Simulation summary

| Crystal | System | Theory | Remark | Result |
|---|---|---|---|---|
| SnO2 (P42/mnm) with As on 6.25% of the Sn sites (1.7×10²¹ cm⁻³) | periodic array of neutral dopants, at the undoped r2SCAN lattice, no spin-orbit coupling | HSE06 on r2SCAN geometries | not checked against measurements; the Fermi level is uncertain | height of the Fermi level above the conduction band bottom 1.481 eV |
| asymmetric 48.9° grain boundary (1 -4 0)/(-10 -2 7) (Σ51) in fcc Al | - | r2SCAN + Landauer transport | this method missed its lab check | RA 0.407 fΩ m²; average electron reflection coefficient, incident from the (1 -4 0) grain 38.2 %; average electron reflection coefficient, incident from the (-10 -2 7) grain 35.2 %; Landauer conductance per unit area 0.9015 ×10¹⁵ S/m² |